Relaxed structures from a DFT study of these cases:
- Sn on Ga's site with added H near the interface of amorphous Al2O3 on β-Ga2O3(-201)
- Sn on Ga's site near the interface of amorphous Al2O3 on β-Ga2O3(-201)

They can include metastable forms and reference structures, such as a clean host or a free molecule. Learned potentials proposed many of the starting structures, and made any amorphous part.

A periodic cell (Al48Ga59O162Sn, charge +2, net moment 1 μB), relaxed in r2SCAN:
270
Lattice="10.5862 0 0 0.3246 10.5813 0 0 0 25.3893" pbc="T T T"
Al 0.443 9.931 0.033
Ga 5.95 8.678 0.14
Ga 3.664 6.656 0.229
Ga 9.863 2.249 0.35
Ga 7.805 0.143 0.425
Ga 1.682 4.223 0.469
O 3.369 4.854 0.817
O 5.431 6.941 0.789
O 7.599 9.065 1.025
O 0.973 2.652 1.08
O 0.39 5.502 1.075
O 4.753 9.955 1.102
O 9.574 0.464 1.168
O 3.871 1.911 1.244
O 6.191 4.02 1.164
O 8.379 6.128 1.161
O 6.642 1.438 1.257
O 2.593 7.697 1.278
O 10.477 8.489 1.3
O 1.834 10.428 1.309
O 8.794 3.388 1.391
Ga 6.447 5.881 2.021
Ga 4.334 3.761 2.089
Ga 2.069 1.596 2.236
Ga 1.03 7.186 2.245
Ga 8.683 8.019 2.185
Ga 3.2 9.274 2.167
Ga 5.057 0.793 2.425
Ga 7.262 2.899 2.485
Ga 9.373 4.945 2.48
Ga 10.834 10.111 2.628
O 4.932 5.306 3.132
O 2.752 3.212 3.157
O 7.115 7.356 3.152
O 3.308 0.38 3.299
O 5.5 2.521 3.335
O 9.891 6.715 3.255
O 7.664 4.633 3.359
O 2.065 6.033 3.428
O 4.279 8.188 3.416
O 1.483 8.83 3.402
O 9.253 9.443 3.449
O 0.622 1.072 3.488
O 6.45 10.253 3.504
O 8.321 1.765 3.593
O 10.515 3.927 3.565
Ga 3.778 6.495 3.953
Ga 5.982 8.531 4.007
Ga 7.79 0.099 4.146
Ga 10.005 2.262 4.144
Ga 1.652 4.359 4.066
Ga 9.759 6.884 5.124
Ga 3.198 0.517 5.153
Ga 5.384 2.646 5.191
Ga 7.568 4.769 5.205
Ga 1.385 8.955 5.239
O 4.896 0.96 5.722
O 9.271 5.212 5.734
O 0.85 7.284 5.748
O 7.077 3.086 5.757
O 3.066 9.433 5.761
O 4.232 3.841 5.942
O 1.497 4.491 5.935
O 6.417 5.963 5.942
O 3.668 6.607 5.866
O 8.614 8.057 5.941
O 5.865 8.709 5.894
O 7.692 0.26 5.988
O 2.07 1.716 5.962
O 9.878 2.393 5.994
O 10.8 10.168 5.975
Ga 4.863 5.384 6.927
Ga 1.909 6.236 6.945
Ga 7.059 7.492 6.942
Ga 4.106 8.348 6.935
Ga 0.509 1.138 6.969
Ga 8.118 2.026 7.001
Ga 2.687 3.251 6.959
Ga 10.302 4.146 6.98
Ga 9.237 9.592 6.966
Ga 6.264 10.479 6.96
O 9.329 0.779 7.996
O 6.563 1.437 8.002
O 0.933 2.905 7.992
O 8.748 3.568 8.015
O 3.117 5.025 7.98
O 0.369 5.66 8.02
O 5.286 7.122 7.973
O 2.538 7.77 7.974
O 7.469 9.228 7.981
O 4.729 9.885 7.979
O 1.543 0.079 8.219
O 3.724 2.204 8.218
O 5.893 4.334 8.221
O 8.085 6.434 8.215
O 10.268 8.538 8.217
Ga 3.251 0.506 8.73
Ga 1.385 8.972 8.737
Ga 5.421 2.644 8.757
Ga 7.591 4.762 8.774
Ga 9.782 6.857 8.76
Ga 9.214 0.914 9.842
Ga 0.806 3.047 9.839
Ga 3.008 5.148 9.826
Ga 5.193 7.256 9.828
Ga 7.367 9.366 9.834
O 0.317 1.369 10.422
O 2.5 3.485 10.433
O 6.875 7.694 10.434
O 9.049 9.82 10.425
O 4.679 5.6 10.465
O 3.135 0.638 10.604
O 8.058 2.115 10.622
O 5.318 2.774 10.632
O 10.231 4.239 10.627
O 9.687 7.003 10.642
O 4.031 8.45 10.605
O 1.262 9.093 10.614
O 6.207 10.579 10.592
O 7.498 4.898 10.655
O 1.896 6.294 10.762
Ga 1.366 0.283 11.613
Ga 6.509 1.522 11.618
Ga 3.559 2.359 11.591
Ga 8.688 3.649 11.639
Ga 5.775 4.518 11.64
Ga 2.468 7.927 11.617
Ga 10.099 8.743 11.648
Ga 4.672 9.989 11.598
Ga 0.236 5.777 11.652
Ga 7.914 6.641 11.695
O 2.021 1.803 12.64
O 4.206 3.9 12.649
O 10.732 10.276 12.639
O 4.751 1.172 12.689
O 6.953 3.304 12.725
O 6.353 6.055 12.703
O 8.56 8.171 12.675
O 2.894 9.627 12.655
O 7.53 0.462 12.841
O 9.704 2.568 12.841
O 9.134 5.423 12.765
O 0.717 7.523 12.784
O 5.725 8.955 12.829
O 1.216 4.634 12.869
O 3.536 6.979 12.961
Ga 9.228 0.884 13.343
Ga 0.806 2.919 13.402
Sn 2.983 5.184 13.435
Ga 7.412 9.367 13.414
Ga 5.275 7.318 13.462
Al 2.815 9.74 14.428
Al 4.683 1.222 14.487
Al 6.902 3.388 14.522
Al 9.162 5.495 14.59
Al 0.566 7.658 14.594
O 6.306 1.767 14.995
O 4.473 10.171 14.951
O 1.319 0.258 15.147
O 8.56 3.877 15.082
O 0.221 5.977 15.121
O 9.1 0.98 15.188
O 0.762 2.934 15.234
O 5.667 4.527 15.223
O 2.177 8.24 15.154
O 3.547 2.333 15.345
O 8.035 6.677 15.321
O 5.362 7.379 15.309
O 7.284 9.499 15.26
O 2.924 5.091 15.361
O 10.001 8.763 15.404
Al 6.455 6.074 15.936
Al 1.884 1.729 16.011
Al 7.339 0.682 16.084
Al 9.648 2.74 16.227
Al 4.112 3.868 16.162
Al 5.588 9.059 16.168
Al 10.529 10.361 16.166
Al 8.477 8.286 16.429
Al 1.343 5.163 16.508
Al 2.359 8.314 16.957
O 5.701 0.128 17.111
O 0.122 1.381 17.128
O 7.975 2.248 17.076
O 10.481 4.18 17.214
O 8.741 10.195 17.241
O 6.758 8.07 17.343
O 3.969 9.055 17.252
O 2.658 4.145 17.448
O 6.942 5.24 17.404
O 1.523 6.789 17.367
O 2.636 1.045 17.547
O 1.062 9.464 17.458
O 5.11 3.49 17.719
O 9.322 7.193 17.712
Al 4.119 0.138 17.922
Al 6.998 3.402 18.116
Al 1.111 0.442 18.268
Al 8.217 5.944 18.378
Al 7.703 0.47 18.748
Al 0.333 7.435 18.699
Al 3.805 4.105 18.761
Al 10.215 4.112 18.951
O 8.463 4.249 19.005
Al 6.601 8.244 19.121
O 6.655 1.889 19.211
O 10.687 5.767 19.575
O 2.054 7.919 19.648
O 4.363 0.442 19.671
O 4.142 5.567 19.669
O 7.477 6.799 19.734
O 4.895 8.336 19.71
O 7.537 9.608 19.716
O 1.064 0.196 19.946
O 9.115 0.735 19.867
O 0.457 2.886 19.895
O 10.245 8.634 19.919
O 3.469 2.927 20.027
Al 3.57 7.18 20.129
Al 5.202 2.065 20.302
Al 4.405 9.71 20.806
Al 1.935 3.092 20.858
Al 1.195 9.097 20.896
Al 10.562 1.309 20.976
O 5.796 3.719 20.962
Al 8.985 9.54 20.95
Al 5.002 5.298 21.348
Al 0.305 5.825 21.329
Al 7.956 6.474 21.415
O 1.649 4.677 21.694
O 9.221 5.231 21.843
O 4.056 6.866 21.808
O 2.887 9.452 21.761
O 10.556 10.248 21.912
O 5.372 1.473 21.988
O 1.55 1.826 21.975
O 0.858 7.359 21.999
O 8.615 8.012 21.963
O 6.375 6.235 22.081
O 5.535 9.309 22.087
O 9.454 2.2 22.207
O 8.114 10.573 22.283
Al 6.133 0.069 22.761
Al 5.587 3.134 22.78
O 4.267 4.4 22.763
Al 5.456 7.638 22.845
Al 8.864 3.734 22.904
Al 9.221 0.641 23.239
Al 2.637 4.764 23.2
O 7.174 3.702 23.494
Al 3.086 9.414 23.569
Al 1.728 1.719 23.713
Al 0.96 7.373 23.747
Al 8.601 8.244 23.734
O 6.888 7.943 24.006
O 3.045 0.532 24.108
O 2.048 3.407 24.164
O 2.179 6.147 24.213
O 9.854 7.01 24.248
O 4.246 8.163 24.19
O 0.21 1.024 24.346
O 1.5 8.961 24.251
O 5.258 2.413 24.417
O 9.748 4.122 24.4
O 9.385 9.712 24.388
O 6.193 10.492 24.509
O 8.242 1.656 24.659
Al 4.48 0.965 25.161
Al 6.805 2.877 25.162
Al 9.574 5.624 25.307

A periodic cell (Al48Ga59O162Sn, charge +1), relaxed in HSE06:
270
Lattice="10.5862 0 0 0.3246 10.5813 0 0 0 25.3893" pbc="T T T"
Al 0.458 9.936 0.026
Ga 5.968 8.685 0.117
Ga 3.672 6.66 0.215
Ga 7.83 0.146 0.421
Ga 9.873 2.254 0.351
Ga 1.683 4.237 0.438
O 3.369 4.858 0.819
O 5.443 6.946 0.775
O 7.602 9.08 1.03
O 0.983 2.672 1.08
O 0.394 5.516 1.07
O 4.761 9.954 1.105
O 9.59 0.468 1.176
O 3.881 1.91 1.239
O 6.205 4.017 1.158
O 8.389 6.135 1.165
O 6.649 1.434 1.263
O 2.611 7.69 1.291
O 10.486 8.494 1.314
O 1.844 10.428 1.318
O 8.818 3.385 1.419
Ga 6.451 5.889 2.008
Ga 4.337 3.764 2.077
Ga 2.074 1.603 2.227
Ga 1.036 7.19 2.241
Ga 8.688 8.028 2.178
Ga 3.213 9.279 2.156
Ga 5.067 0.795 2.41
Ga 7.268 2.903 2.473
Ga 9.378 4.948 2.472
Ga 10.842 10.111 2.623
O 4.935 5.315 3.115
O 7.115 7.365 3.144
O 2.76 3.215 3.157
O 3.315 0.388 3.296
O 5.504 2.527 3.332
O 9.894 6.717 3.259
O 7.668 4.639 3.359
O 2.069 6.036 3.434
O 4.283 8.193 3.422
O 1.483 8.834 3.407
O 9.254 9.453 3.447
O 0.621 1.08 3.481
O 6.45 10.261 3.512
O 8.319 1.773 3.605
O 10.518 3.936 3.576
Ga 3.782 6.499 3.943
Ga 5.985 8.538 4.001
Ga 7.792 0.106 4.143
Ga 10.006 2.269 4.138
Ga 1.657 4.361 4.06
Ga 3.201 0.516 5.147
Ga 9.764 6.881 5.123
Ga 5.387 2.645 5.185
Ga 7.571 4.767 5.201
Ga 1.388 8.954 5.24
O 4.896 0.963 5.72
O 9.271 5.213 5.734
O 0.852 7.284 5.747
O 7.077 3.088 5.756
O 3.068 9.434 5.757
O 1.506 4.487 5.933
O 3.675 6.602 5.862
O 5.87 8.704 5.892
O 7.695 0.256 5.988
O 2.077 1.707 5.975
O 9.883 2.391 5.992
O 4.241 3.833 5.956
O 6.425 5.954 5.958
O 8.622 8.05 5.954
O 10.807 10.162 5.991
Ga 4.863 5.383 6.931
Ga 1.909 6.234 6.942
Ga 7.06 7.492 6.945
Ga 4.107 8.347 6.93
Ga 0.509 1.137 6.972
Ga 8.117 2.027 6.999
Ga 2.688 3.249 6.962
Ga 10.302 4.145 6.978
Ga 9.237 9.592 6.969
Ga 6.263 10.48 6.958
O 9.323 0.783 7.998
O 6.556 1.443 7.992
O 0.928 2.909 7.993
O 8.742 3.574 8.005
O 3.112 5.029 7.985
O 0.362 5.665 8.009
O 5.28 7.125 7.975
O 2.532 7.777 7.961
O 7.463 9.231 7.984
O 4.723 9.89 7.968
O 1.544 0.077 8.222
O 3.724 2.201 8.223
O 5.893 4.331 8.226
O 8.084 6.433 8.22
O 10.268 8.536 8.219
Ga 3.249 0.505 8.734
Ga 1.382 8.972 8.739
Ga 5.418 2.643 8.762
Ga 7.588 4.763 8.777
Ga 9.78 6.858 8.762
Ga 9.207 0.911 9.847
Ga 0.802 3.044 9.844
Ga 3.003 5.145 9.833
Ga 5.186 7.254 9.832
Ga 7.359 9.366 9.839
O 0.313 1.364 10.409
O 2.496 3.481 10.424
O 6.87 7.691 10.424
O 9.043 9.815 10.414
O 4.676 5.596 10.455
O 3.134 0.632 10.606
O 8.051 2.11 10.629
O 5.313 2.768 10.636
O 10.229 4.233 10.636
O 9.686 6.999 10.642
O 4.027 8.443 10.619
O 1.258 9.085 10.613
O 6.201 10.574 10.603
O 7.493 4.892 10.656
O 1.892 6.29 10.773
Ga 1.355 0.281 11.616
Ga 6.5 1.52 11.632
Ga 3.552 2.356 11.598
Ga 8.68 3.645 11.646
Ga 5.767 4.517 11.646
Ga 2.458 7.925 11.628
Ga 4.664 9.987 11.612
Ga 0.227 5.776 11.662
Ga 7.903 6.642 11.698
Ga 10.089 8.742 11.652
O 2.002 1.81 12.62
O 4.184 3.915 12.633
O 10.713 10.284 12.62
O 4.737 1.173 12.7
O 6.941 3.305 12.728
O 6.335 6.064 12.686
O 8.541 8.18 12.66
O 2.875 9.623 12.655
O 7.527 0.455 12.838
O 9.701 2.559 12.833
O 9.126 5.428 12.762
O 0.7 7.529 12.793
O 5.723 8.946 12.826
O 1.215 4.63 12.869
O 3.526 6.964 12.967
Ga 9.218 0.883 13.359
Ga 0.795 2.917 13.407
Sn 2.971 5.18 13.446
Ga 7.401 9.368 13.429
Ga 5.263 7.318 13.47
Al 2.787 9.736 14.433
Al 4.665 1.212 14.51
Al 6.89 3.384 14.533
Al 9.148 5.5 14.592
Al 0.544 7.664 14.612
O 4.445 10.155 14.926
O 6.29 1.765 14.99
O 1.297 0.261 15.131
O 8.552 3.882 15.061
O 0.206 5.978 15.115
O 9.087 0.986 15.191
O 0.747 2.924 15.229
O 5.654 4.53 15.215
O 2.152 8.243 15.163
O 8.02 6.676 15.312
O 5.354 7.375 15.31
O 7.266 9.496 15.263
O 3.526 2.328 15.354
O 2.905 5.079 15.358
O 9.973 8.768 15.409
Al 6.448 6.073 15.934
Al 1.85 1.709 16.023
Al 7.294 0.689 16.129
Al 9.632 2.738 16.22
Al 4.09 3.865 16.173
Al 5.563 9.063 16.173
Al 10.485 10.366 16.192
Al 8.453 8.304 16.449
Al 1.33 5.167 16.521
O 5.629 0.136 17.05
O 7.962 2.28 17.045
Al 2.327 8.327 16.979
O 0.109 1.386 17.122
O 10.473 4.176 17.203
O 3.944 9.051 17.247
O 8.711 10.219 17.245
O 6.745 8.082 17.343
O 6.932 5.244 17.397
O 1.489 6.798 17.358
O 1.033 9.481 17.448
O 2.601 1.035 17.548
O 2.652 4.174 17.459
O 5.093 3.52 17.702
O 9.303 7.192 17.713
Al 4.087 0.136 17.922
Al 6.982 3.4 18.106
Al 1.07 0.441 18.298
Al 8.204 5.943 18.374
Al 0.319 7.416 18.716
Al 7.786 0.519 18.845
Al 3.805 4.118 18.767
Al 10.203 4.097 18.941
O 8.455 4.251 18.987
Al 6.618 8.262 19.125
O 6.626 1.904 19.164
O 10.69 5.74 19.566
O 2.096 7.906 19.621
O 4.365 0.44 19.665
O 4.162 5.569 19.679
O 7.471 6.798 19.728
O 4.912 8.342 19.711
O 7.541 9.618 19.715
O 9.138 0.678 19.901
O 0.455 2.865 19.865
O 10.297 8.584 19.929
O 1.159 0.172 19.962
O 3.473 2.928 20.018
Al 3.598 7.182 20.135
Al 5.214 2.059 20.284
Al 1.925 3.058 20.835
Al 4.409 9.713 20.8
Al 10.518 1.265 20.92
Al 1.226 9.104 20.854
Al 9.055 9.595 20.883
O 5.798 3.715 20.965
Al 0.314 5.812 21.319
Al 5.022 5.297 21.352
Al 7.979 6.488 21.405
O 1.654 4.651 21.674
O 9.23 5.227 21.84
O 4.087 6.862 21.81
O 2.91 9.419 21.766
O 8.644 8.021 21.927
O 10.595 10.231 21.926
O 5.405 1.468 21.974
O 1.553 1.815 21.965
O 0.902 7.314 22.003
O 6.4 6.236 22.082
O 5.537 9.316 22.085
O 9.484 2.2 22.245
O 8.141 10.531 22.331
Al 6.156 0.061 22.754
Al 5.599 3.127 22.763
O 4.28 4.401 22.767
Al 5.479 7.644 22.83
Al 8.88 3.725 22.908
Al 9.255 0.64 23.224
Al 2.641 4.755 23.173
O 7.182 3.689 23.491
Al 3.1 9.406 23.558
Al 1.727 1.715 23.687
Al 0.974 7.367 23.735
Al 8.622 8.294 23.673
O 6.913 7.968 23.988
O 3.046 0.527 24.103
O 2.049 3.405 24.151
O 2.19 6.129 24.215
O 9.861 7.04 24.24
O 4.263 8.157 24.189
O 1.523 8.947 24.264
O 0.229 1.023 24.365
O 5.263 2.41 24.407
O 9.738 4.146 24.414
O 9.411 9.724 24.408
O 6.188 10.494 24.505
O 8.255 1.668 24.684
Al 4.482 0.967 25.145
Al 6.81 2.869 25.145
Al 9.579 5.658 25.297

A periodic cell (Al48Ga59O162Sn, net moment 1 μB), relaxed in HSE06:
270
Lattice="10.5862 0 0 0.3246 10.5813 0 0 0 25.3893" pbc="T T T"
Al 0.457 9.933 0.028
Ga 5.967 8.684 0.119
Ga 3.672 6.659 0.216
Ga 7.831 0.144 0.424
Ga 9.872 2.252 0.351
Ga 1.684 4.236 0.439
O 3.372 4.856 0.816
O 5.444 6.943 0.773
O 7.603 9.077 1.028
O 0.984 2.668 1.076
O 0.394 5.514 1.067
O 4.76 9.954 1.105
O 9.59 0.466 1.176
O 3.881 1.909 1.239
O 6.206 4.015 1.157
O 8.39 6.132 1.164
O 6.65 1.434 1.262
O 2.611 7.691 1.289
O 10.488 8.492 1.312
O 1.845 10.427 1.316
O 8.817 3.385 1.415
Ga 6.454 5.888 2.009
Ga 4.339 3.764 2.078
Ga 2.075 1.603 2.227
Ga 1.039 7.19 2.245
Ga 8.691 8.027 2.179
Ga 3.213 9.278 2.16
Ga 5.066 0.797 2.415
Ga 7.269 2.903 2.475
Ga 9.38 4.948 2.474
Ga 10.846 10.111 2.624
O 2.76 3.217 3.15
O 4.936 5.316 3.111
O 7.117 7.365 3.138
O 3.315 0.389 3.295
O 5.506 2.529 3.329
O 9.897 6.717 3.256
O 7.669 4.64 3.356
O 2.076 6.032 3.424
O 4.291 8.189 3.411
O 1.487 8.834 3.405
O 9.256 9.453 3.44
O 0.623 1.082 3.475
O 6.457 10.257 3.5
O 8.326 1.769 3.594
O 10.525 3.932 3.565
Ga 3.787 6.499 3.948
Ga 5.99 8.538 4.003
Ga 7.795 0.104 4.142
Ga 10.009 2.269 4.14
Ga 1.661 4.361 4.063
Ga 9.769 6.882 5.128
Ga 3.206 0.524 5.152
Ga 5.391 2.652 5.188
Ga 7.573 4.771 5.204
Ga 1.395 8.956 5.245
O 4.909 0.962 5.699
O 7.087 3.086 5.741
O 9.279 5.208 5.718
O 0.864 7.28 5.731
O 3.08 9.434 5.738
O 4.242 3.845 5.941
O 1.51 4.491 5.927
O 6.428 5.963 5.946
O 3.682 6.608 5.855
O 8.625 8.053 5.944
O 5.879 8.707 5.885
O 7.705 0.255 5.981
O 2.077 1.718 5.961
O 9.885 2.391 5.988
O 10.812 10.165 5.984
Ga 4.866 5.391 6.935
Ga 1.913 6.239 6.949
Ga 4.114 8.356 6.931
Ga 0.516 1.142 6.976
Ga 8.127 2.029 6.999
Ga 2.692 3.259 6.965
Ga 10.304 4.149 6.981
Ga 7.068 7.493 6.951
Ga 9.244 9.591 6.974
Ga 6.274 10.483 6.953
O 2.533 7.792 7.938
O 4.728 9.905 7.945
O 9.332 0.782 7.994
O 6.565 1.447 7.97
O 0.93 2.914 7.987
O 8.743 3.579 7.996
O 3.12 5.039 7.978
O 0.36 5.67 7.993
O 5.289 7.133 7.967
O 7.473 9.232 7.978
O 1.56 0.075 8.202
O 3.741 2.198 8.189
O 5.905 4.333 8.205
O 8.101 6.426 8.207
O 10.279 8.525 8.207
Ga 3.26 0.512 8.739
Ga 1.386 8.978 8.742
Ga 5.429 2.645 8.752
Ga 7.592 4.765 8.789
Ga 9.79 6.854 8.789
Ga 0.811 3.062 9.848
Ga 3.001 5.168 9.845
Ga 5.192 7.269 9.835
Ga 7.372 9.364 9.843
Ga 9.225 0.91 9.852
O 0.333 1.371 10.388
O 2.514 3.487 10.385
O 6.885 7.685 10.406
O 9.061 9.81 10.4
O 4.681 5.611 10.451
O 3.149 0.662 10.594
O 8.085 2.113 10.635
O 5.356 2.751 10.604
O 10.254 4.253 10.65
O 4.036 8.5 10.554
O 1.255 9.112 10.604
O 6.221 10.576 10.592
O 7.502 4.886 10.657
O 1.862 6.351 10.683
O 9.682 6.995 10.654
Ga 1.355 0.321 11.635
Ga 6.518 1.524 11.624
Ga 3.559 2.364 11.591
Ga 2.47 7.96 11.569
Ga 4.674 10.006 11.619
Ga 8.704 3.659 11.662
Ga 5.766 4.508 11.66
Ga 0.277 5.795 11.701
Ga 7.915 6.642 11.705
Ga 10.088 8.749 11.671
O 2.001 1.847 12.614
O 4.239 3.819 12.6
O 2.869 9.698 12.635
O 10.708 10.309 12.613
O 4.755 1.138 12.694
O 6.973 3.293 12.73
O 6.347 6.07 12.677
O 8.533 8.191 12.658
O 7.547 0.465 12.837
O 9.745 2.591 12.843
O 9.135 5.422 12.776
O 0.655 7.546 12.789
O 5.731 8.94 12.812
O 1.321 4.702 12.887
O 3.458 7.163 12.947
Ga 9.236 0.921 13.36
Ga 0.846 3.011 13.409
Ga 5.223 7.308 13.449
Ga 7.394 9.38 13.422
Sn 3.144 5.242 13.517
Al 2.78 9.713 14.414
Al 4.656 1.195 14.501
Al 6.88 3.363 14.531
Al 9.138 5.483 14.603
Al 0.532 7.638 14.605
O 4.437 10.135 14.928
O 6.284 1.743 14.992
O 1.29 0.23 15.143
O 8.537 3.864 15.074
O 10.767 5.97 15.14
O 9.082 0.982 15.196
O 0.734 2.9 15.235
O 5.651 4.489 15.242
O 2.132 8.232 15.167
O 8.008 6.658 15.326
O 5.359 7.37 15.308
O 7.263 9.491 15.262
O 3.521 2.294 15.377
O 9.965 8.753 15.411
O 2.857 5.036 15.465
Al 6.427 6.045 15.919
Al 1.84 1.689 16.021
Al 7.289 0.669 16.124
Al 9.627 2.719 16.215
Al 4.052 3.839 16.204
Al 5.556 9.046 16.165
Al 10.487 10.349 16.182
Al 8.443 8.288 16.439
Al 1.323 5.142 16.545
Al 2.318 8.308 16.968
O 5.623 0.119 17.058
O 0.101 1.363 17.13
O 7.952 2.259 17.064
O 10.445 4.161 17.209
O 8.705 10.208 17.247
O 6.743 8.083 17.349
O 3.936 9.03 17.255
O 6.911 5.238 17.404
O 1.483 6.785 17.382
O 1.02 9.452 17.462
O 2.591 1.008 17.554
O 2.589 4.107 17.55
O 5.071 3.511 17.729
O 9.292 7.187 17.72
Al 4.078 0.116 17.919
Al 6.967 3.396 18.106
Al 1.063 0.415 18.295
Al 8.187 5.939 18.369
Al 0.307 7.415 18.71
Al 7.78 0.521 18.831
Al 3.785 4.1 18.799
Al 10.188 4.091 18.943
O 8.438 4.251 18.998
Al 6.615 8.263 19.121
O 6.617 1.901 19.176
O 10.678 5.736 19.571
O 2.093 7.902 19.648
O 4.359 0.429 19.667
O 4.155 5.556 19.701
O 7.462 6.796 19.731
O 4.91 8.331 19.721
O 7.533 9.62 19.718
O 9.124 0.673 19.905
O 0.435 2.864 19.883
O 10.291 8.58 19.934
O 1.147 0.169 19.965
O 3.475 2.914 20.061
Al 3.595 7.174 20.142
Al 5.207 2.051 20.291
Al 1.911 3.052 20.842
Al 4.403 9.705 20.801
Al 10.506 1.262 20.916
Al 1.22 9.1 20.855
Al 9.046 9.594 20.877
O 5.799 3.71 20.982
Al 0.309 5.809 21.318
Al 5.021 5.292 21.362
Al 7.975 6.484 21.402
O 1.648 4.648 21.68
O 9.224 5.224 21.846
O 4.084 6.859 21.822
O 2.905 9.421 21.773
O 8.638 8.017 21.927
O 10.587 10.228 21.929
O 5.401 1.462 21.983
O 1.542 1.809 21.972
O 0.892 7.307 22.011
O 6.399 6.233 22.089
O 5.529 9.313 22.09
O 9.473 2.195 22.249
O 8.136 10.522 22.339
Al 6.151 0.056 22.756
Al 5.596 3.124 22.768
O 4.281 4.402 22.782
Al 5.477 7.641 22.832
Al 8.875 3.722 22.909
Al 9.253 0.635 23.224
Al 2.638 4.754 23.174
O 7.179 3.686 23.499
Al 3.097 9.403 23.561
Al 1.724 1.712 23.69
Al 0.969 7.363 23.74
Al 8.619 8.294 23.67
O 6.911 7.968 23.99
O 3.043 0.525 24.108
O 2.048 3.402 24.152
O 2.186 6.126 24.219
O 9.855 7.038 24.244
O 4.26 8.155 24.194
O 1.521 8.943 24.266
O 0.227 1.019 24.367
O 5.261 2.406 24.412
O 9.737 4.142 24.413
O 9.411 9.72 24.41
O 6.185 10.491 24.507
O 8.254 1.663 24.686
Al 4.48 0.962 25.149
Al 6.809 2.864 25.15
Al 9.578 5.653 25.297
